Calculated properties

Formula; System; Theory; Remark; Result
Cl2 on a Si(100)-(2×1) slab whose dimer atoms each carry one H; molecular adsorbate, areal density 0.85 nm⁻²; r²SCAN+rVV10; at best metastable, as a reacted form is lower in r2SCAN+rVV10; "deformation energy of the surface 0.01 eV; deformation energy of the adsorbate 0.02 eV; interaction energy of the deformed adsorbate and surface -0.29 eV; nonlocal dispersion term of the adsorption energy -0.15 eV; zero-point energy change on adsorption 0.01 eV; highest harmonic wavenumber of the adsorbate 451 cm-1"
1,2,4-triazole adsorbed on bare Ru(0001); molecular adsorbate, areal density 0.99 nm⁻²; r²SCAN+rVV10; -; "deformation energy of the surface 0.19 eV; deformation energy of the adsorbate 1.33 eV; interaction energy of the deformed adsorbate and surface -3.13 eV; nonlocal dispersion term of the adsorption energy -0.57 eV"
acetylacetone (enol) adsorbed on aminated monoclinic HfO2(001), with 3.8 bridging NH2 and 3.8 bridging OH per nm²; molecular adsorbate, areal density 0.95 nm⁻²; r²SCAN+rVV10; "the surface is metastable, as it has a lower form; at best metastable, as a reacted form is lower in r2SCAN+rVV10"; "deformation energy of the surface 0.21 eV; deformation energy of the adsorbate 0.08 eV; interaction energy of the deformed adsorbate and surface -1.11 eV; nonlocal dispersion term of the adsorption energy -0.47 eV"
amorphous SiO2 bearing 4.1 OH per nm², with adsorbed W(CO)6; molecular adsorbate, areal density 0.69 nm⁻²; r²SCAN+rVV10; "one small patch, and a learned potential made the glass; the surface is metastable, as it has a lower form"; "deformation energy of the surface 0.15 eV; deformation energy of the adsorbate 0.06 eV; interaction energy of the deformed adsorbate and surface -0.98 eV; nonlocal dispersion term of the adsorption energy -0.50 eV"
HCOOH adsorbate on a hydroxylated TiO2(001) anatase surface with a terminal OH coverage of 4.7 per nm²; molecular adsorbate, areal density 0.78 nm⁻²; r²SCAN+rVV10; the real surface's reconstruction is left out; "deformation energy of the surface 0.40 eV; deformation energy of the adsorbate 0.16 eV; interaction energy of the deformed adsorbate and surface -1.45 eV; nonlocal dispersion term of the adsorption energy -0.14 eV; zero-point energy change on adsorption 0.04 eV; highest harmonic wavenumber of the adsorbate 3057 cm-1"
β-phase Si3N4(0001) with 6.0 OH and 6.0 NH per square nanometre and HfCl4 adsorbed on it; molecular adsorbate, areal density 0.67 nm⁻²; r²SCAN+rVV10; "the surface is metastable, as it has a lower form; a bond of the surface opens"; "deformation energy of the surface 1.96 eV; deformation energy of the adsorbate 1.89 eV; interaction energy of the deformed adsorbate and surface -5.31 eV; nonlocal dispersion term of the adsorption energy -0.43 eV; zero-point energy change on adsorption 0.02 eV; highest harmonic wavenumber of the adsorbate 406 cm-1"
AlMeCl2 adsorbed on TiN(111), with a full layer of NH in the places of the next N; molecular adsorbate, areal density 1.08 nm⁻²; r²SCAN+rVV10; an idealized termination; "deformation energy of the surface 1.03 eV; deformation energy of the adsorbate 1.05 eV; interaction energy of the deformed adsorbate and surface -3.77 eV; nonlocal dispersion term of the adsorption energy -0.43 eV"
OsCp2 adsorbed on hydroxylated α-Al2O3(0001), with 15.3 bridging OH per nm²; molecular adsorbate, areal density 0.73 nm⁻²; r²SCAN+rVV10; -; "deformation energy of the surface 0.03 eV; deformation energy of the adsorbate 0.02 eV; interaction energy of the deformed adsorbate and surface -0.90 eV; nonlocal dispersion term of the adsorption energy -0.46 eV"
RuO4 adsorbed on bare Cu(111); coverage 1.14 per nm², intact; r²SCAN+rVV10; -; "deformation energy of the surface 0.26 eV; deformation energy of the adsorbate 4.02 eV; interaction energy of the deformed adsorbate and surface -7.90 eV; nonlocal dispersion term of the adsorption energy -0.46 eV; zero-point energy change on adsorption -0.03 eV; highest harmonic wavenumber of the adsorbate 981 cm-1"
HF(ads) on Si0.5Ge0.5(100)-(2×1)-Cl, with two Cl per dimer, one on each atom; molecular adsorbate, areal density 0.82 nm⁻²; r²SCAN+rVV10; one random arrangement of the alloy; "deformation energy of the surface 0.05 eV; deformation energy of the adsorbate 0.02 eV; interaction energy of the deformed adsorbate and surface -0.48 eV; nonlocal dispersion term of the adsorption energy -0.12 eV; zero-point energy change on adsorption 0.06 eV; highest harmonic wavenumber of the adsorbate 3533 cm-1"
SiH2(NEt2)2 adsorbed on a free monolayer of MoS2, with one top S in 16 missing; coverage 0.72 per nm², intact; r²SCAN+rVV10; the gap nearly closes, so it's sensitive to the cell and method; "deformation energy of the surface 0.00 eV; deformation energy of the adsorbate 0.04 eV; interaction energy of the deformed adsorbate and surface -0.79 eV; nonlocal dispersion term of the adsorption energy -0.60 eV"
CF2 on bare beta-Ga2O3(010); molecular adsorbate, areal density 0.73 nm⁻²; r²SCAN+rVV10; "the surface is metastable, as it has a lower form; at best metastable, as a reacted form is lower in r2SCAN+rVV10; a bond of the surface opens"; "deformation energy of the surface 2.72 eV; deformation energy of the adsorbate 0.17 eV; interaction energy of the deformed adsorbate and surface -5.56 eV; nonlocal dispersion term of the adsorption energy -0.15 eV; zero-point energy change on adsorption 0.12 eV; highest harmonic wavenumber of the adsorbate 1078 cm-1"
clean (0001) surface of cobalt with adsorbed N,N-dimethyltrimethylsilylamine; molecular adsorbate, areal density 1.19 nm⁻²; r²SCAN+rVV10; -; "deformation energy of the surface 0.29 eV; deformation energy of the adsorbate 0.25 eV; interaction energy of the deformed adsorbate and surface -1.60 eV; nonlocal dispersion term of the adsorption energy -0.66 eV"
HfF4 adsorbed on Mo(110), with half a layer of O in threefold hollows (2×1); coverage 0.89 per nm², intact; r²SCAN+rVV10; -; "deformation energy of the surface 0.27 eV; deformation energy of the adsorbate 0.75 eV; interaction energy of the deformed adsorbate and surface -2.96 eV; nonlocal dispersion term of the adsorption energy -0.42 eV; zero-point energy change on adsorption 0.02 eV; highest harmonic wavenumber of the adsorbate 676 cm-1"
SiH(NMe2)3 adsorbed on bare C54-TiSi2(001); molecular adsorbate, areal density 0.64 nm⁻²; r²SCAN+rVV10; "the thin slab distorts; the surface is metastable, as it has a lower form"; "deformation energy of the surface 0.03 eV; deformation energy of the adsorbate 0.13 eV; interaction energy of the deformed adsorbate and surface -1.47 eV; nonlocal dispersion term of the adsorption energy -0.63 eV"
Ir(111) with adsorbed SiCl2 and no other surface species or termination layer; molecular adsorbate, areal density 0.98 nm⁻²; r²SCAN+rVV10; "a lower site may have been missed; at best metastable, as a reacted form is lower in r2SCAN+rVV10"; "deformation energy of the surface 0.20 eV; deformation energy of the adsorbate 0.06 eV; interaction energy of the deformed adsorbate and surface -4.25 eV; nonlocal dispersion term of the adsorption energy -0.44 eV; zero-point energy change on adsorption 0.05 eV; highest harmonic wavenumber of the adsorbate 597 cm-1"